amorphous InGaO_x (In/Ga = 1/1), Ga atom (bonded to 5 O; 3.36 Å from the defect) at interstitial H (charge -1; as H on metal; nearest metals Ga at 1.8 Å, In at 2.1 Å, In at 2.3 Å, In at 3.0 Å and Ga at 3.3 Å); HSE06 on r²SCAN geometries (remark: such values missed their lab check; a learned potential made the glass; usually not the lowest form at this charge); quadrupole coupling C_Q of ⁷¹Ga: -15.3 MHz
amorphous Ga-Zn oxide (Ga:Zn = 1:1), Ga atom (bonded to 4 O; 3.47 Å from the defect) at an O vacancy holding one H (charge -1; as H on metal; the missing O was bonded to 2 Ga and 1 Zn; nearest metals Ga at 1.2 Å, Ga at 1.7 Å, Zn at 2.7 Å, Ga at 3.5 Å and Zn at 3.6 Å); r2SCAN (remark: such values missed their lab check; a learned potential made the glass; metals trap two of the electrons); quadrupole coupling C_Q of ⁷¹Ga: -19.2 MHz; field-gradient asymmetry η: 0.45
amorphous GaZnO_x (Ga/Zn = 1/2), Ga atom (bonded to 4 O; 2.30 Å from the defect) at interstitial H (charge -1; as a hydroxyl; nearest metals Ga at 2.3 Å, Zn at 2.4 Å, Ga at 2.6 Å, Ga at 2.7 Å and Zn at 2.8 Å); LAK on r²SCAN geometries (remark: such values missed their lab check; a learned potential made the glass; it may ionize in a larger cell; metals trap two of the electrons, and in HSE06 such forms are almost never as stable as charge +1); quadrupole coupling C_Q of ⁷¹Ga: 10.3 MHz
In-Ga-Zn oxide (amorphous, 3:1:1 metal atomic ratio), Ga atom (bonded to 4 O; 3.00 Å from the defect) at interstitial H (charge +1; as a hydroxyl; nearest metals Zn at 2.4 Å, Zn at 2.4 Å, In at 2.7 Å, In at 2.9 Å and Ga at 3.0 Å); r2SCAN (remark: such values missed their lab check; a learned potential made the glass); quadrupole coupling C_Q of ⁷¹Ga: 21.6 MHz; field-gradient asymmetry η: 0.80
amorphous In-Ga-Zn oxide (In:Ga:Zn = 3:2:1), Ga atom (bonded to 4 O and 1 H; to 4 O without the defect; 1.92 Å from the defect) at interstitial H (charge -1; as H on metal; nearest metals Ga at 1.7 Å, Ga at 1.9 Å, Ga at 2.8 Å, Ga at 2.9 Å and In at 3.3 Å); r2SCAN (remark: such values missed their lab check; a learned potential made the glass; usually not the lowest form at this charge); quadrupole coupling C_Q of ⁷¹Ga: 15.5 MHz; field-gradient asymmetry η: 0.60
In-Ga-Zn oxide (amorphous, 1:4:1 metal atomic ratio), Ga atom (bonded to 4 O; to 5 O without the defect; 2.19 Å from the defect) at an O vacancy (charge 0; the missing O was bonded to 2 Ga and 1 Zn; nearest metals Ga at 1.6 Å, Zn at 1.7 Å, Ga at 2.2 Å, Ga at 2.6 Å and In at 3.3 Å); HSE06 on r²SCAN geometries (remark: such values missed their lab check; a learned potential made the glass); quadrupole coupling C_Q of ⁷¹Ga: 21.9 MHz
amorphous InGaO_x (In/Ga = 1/5), Ga atom (neighbours O at 1.89, 1.94, 1.97 and 2.04 Å; H at 1.58 Å; nearest metal Ga at 2.96 Å; 1.58 Å from the defect) at interstitial H (charge -1; as H on metal; nearest metals Ga at 1.6 Å, Ga at 1.9 Å, Ga at 2.6 Å, Ga at 2.9 Å and Ga at 3.0 Å); LAK on r²SCAN geometries (remark: such values missed their lab check; a learned potential made the glass; usually not the lowest form at this charge); quadrupole coupling C_Q of ⁷¹Ga: -22.4 MHz; field-gradient asymmetry η: 0.70
amorphous InGaO_x (In/Ga = 1/2), Ga atom (bonded to 4 O at 1.80 to 1.87 Å), no defects, quench #7; LAK on r²SCAN geometries (remark: such values missed their lab check; a learned potential made the glass; the sign means little, as η is near 1); quadrupole coupling C_Q of ⁷¹Ga: 11.7 MHz
amorphous GaZnO_x (Ga/Zn = 5/1), Ga atom (bonded to 5 O; 3.61 Å from the defect) at interstitial H (charge -1; as H on metal; nearest metals Ga at 1.6 Å, Ga at 2.3 Å, Ga at 2.6 Å, Ga at 3.0 Å and Ga at 3.2 Å); r2SCAN (remark: such values missed their lab check; a learned potential made the glass; usually not the lowest form at this charge); quadrupole coupling C_Q of ⁷¹Ga: 14.5 MHz; field-gradient asymmetry η: 0.29
In-Ga-Zn oxide (amorphous, 1:2:1 metal atomic ratio), Ga atom (bonded to 4 O; 2.54 Å from the defect) at an O vacancy (charge +2; the missing O was bonded to 1 In, 1 Ga and 2 Zn; nearest metals Ga at 2.5 Å, In at 2.6 Å, Zn at 2.6 Å, Zn at 3.4 Å and Ga at 3.5 Å); HSE06 on r²SCAN geometries (remark: such values missed their lab check; a learned potential made the glass; the sign means little, as η is near 1); quadrupole coupling C_Q of ⁷¹Ga: 28.0 MHz
In-Ga-Zn oxide (amorphous, 2:3:1 metal atomic ratio), Ga atom (bonded to 5 O at 1.82 to 2.23 Å), no defects, quench #6; LAK on r²SCAN geometries (remark: such values missed their lab check; a learned potential made the glass); quadrupole coupling C_Q of ⁷¹Ga: 17.2 MHz
amorphous GaZnO_x (Ga/Zn = 2/1), Ga atom (bonded to 5 O; 3.90 Å from the defect) at interstitial H (charge -1; as H on metal; nearest metals Ga at 1.6 Å, Zn at 1.8 Å, Zn at 3.0 Å, Ga at 3.4 Å and Ga at 3.4 Å); HSE06 on r²SCAN geometries (remark: such values missed their lab check; a learned potential made the glass; usually not the lowest form at this charge); quadrupole coupling C_Q of ⁷¹Ga: 24.4 MHz
amorphous GaZnO_x (Ga/Zn = 1/5), Ga atom (bonded to 4 O at 1.82 to 1.89 Å) (the higher in coupling of 2 such), no defects, quench #5; r²SCAN with semicore states (remark: such values missed their lab check; a learned potential made the glass); quadrupole coupling C_Q of ⁷¹Ga: -14.5 MHz
a-Ga₂O₃, Ga atom (neighbours O at 1.83, 1.87 and 1.87 Å; H at 1.69 Å; nearest metal Ga at 2.99 Å; 1.69 Å from the defect) at an O vacancy holding one H (charge +1; as H on metal; the missing O was bonded to 3 Ga; nearest metals Ga at 1.7 Å, Ga at 1.9 Å, Ga at 2.8 Å, Ga at 2.9 Å and Ga at 3.2 Å); HSE06 on r²SCAN geometries (remark: such values missed their lab check; a learned potential made the glass; the sign means little, as η is near 1); quadrupole coupling C_Q of ⁷¹Ga: -11.0 MHz; field-gradient asymmetry η: 0.97
amorphous InGaO_x (In/Ga = 2/1), Ga atom (bonded to 5 O; 2.45 Å from the defect) at interstitial H (charge +1; as a hydroxyl; nearest metals In at 2.3 Å, Ga at 2.4 Å, Ga at 2.7 Å, In at 3.0 Å and In at 3.2 Å); LAK on r²SCAN geometries (remark: such values missed their lab check; a learned potential made the glass); quadrupole coupling C_Q of ⁷¹Ga: -17.8 MHz
In-Ga-Zn oxide (amorphous, 4:1:1 metal atomic ratio), Ga atom (bonded to 4 O; 3.73 Å from the defect) at interstitial H (charge -1; as H on metal; nearest metals In at 1.8 Å, In at 2.1 Å, Zn at 3.0 Å, In at 3.1 Å and In at 3.4 Å); r2SCAN (remark: such values missed their lab check; a learned potential made the glass; usually not the lowest form at this charge); quadrupole coupling C_Q of ⁷¹Ga: -7.8 MHz; field-gradient asymmetry η: 0.71
In-Ga-Zn oxide (amorphous, 2:1:2 metal atomic ratio), Ga atom (bonded to 4 O; 2.67 Å from the defect) at an O vacancy with one H 3.5 Å away (charge -1; as H on metal; the missing O was bonded to 2 In and 1 Zn; the metals nearest to the vacant site are In at 1.6 Å, Zn at 1.7 Å, Zn at 1.8 Å, In at 3.6 Å and Zn at 4.0 Å); HSE06 on r²SCAN geometries (remark: such values missed their lab check; a learned potential made the glass; metals trap two of the electrons, and in HSE06 such forms are almost never as stable as charge +1); quadrupole coupling C_Q of ⁷¹Ga: 15.7 MHz